DFT results

formula & symmetry & case & functional & result \\
\hline
AlW$_5$ & C2/m, no. 12 & - & DFT (r2SCAN) & mean distance from the W site to its 14 nearest neighbours 2.912 Å \\
In$_2$AuNi$_2$Pd & Cmmm, no. 65 & - & LAK & computed band gap 0.0 eV \\
SnAgY & P6$_3$mc, no. 186 & +3.6% equibiaxial strain in (0001) & DFT (r2SCAN) & density of states within about 0.2 eV of the Fermi level 0.153 states/eV per atom; energy relative to the unstrained cell 33.03 meV/atom; mean in-plane stress, positive in tension 5.792 GPa \\
CuLa$_2$N$_3$ & Immm, no. 71 & - & hybrid DFT (HSE06) & largest spin moment on one atom 0.118 μB \\